Formula; Case; Method; Remark; log10 of the net turnover frequency in s⁻¹ at 150 °C, neglecting competing reactions; log10 of the net turnover frequency in s⁻¹ at 250 °C, neglecting competing reactions; log10 of the net turnover frequency in s⁻¹ at 350 °C, neglecting competing reactions
amorphous HfO2 with 6.7 OH/nm²; "reaction Hf(NMe2)4 → HfC8H24N4(H)* (in which the surface's O-H bond parts, with what it took from the surface in brackets; Hf(NMe2)4 = tetrakis(dimethylamido)hafnium) at a full inhibitor layer of butyl(dimethylamino)dimethylsilane (bound by SiMe2(nBu)(NMe2) + H* → SiC6H15* + C2H7N; 2.5 per nm²), A = 1.19 nm², P = 10 Pa"; transition-state theory on optB88-vdW//r2SCAN+rVV10; "not checked against measurements; a product has no bond to the surface, and might desorb; one patch of a glass that a learned potential made; the product can fall back, so it assumes a further step that takes 1 s; with estimated vibrations"; -17.8; -18.4; -18.7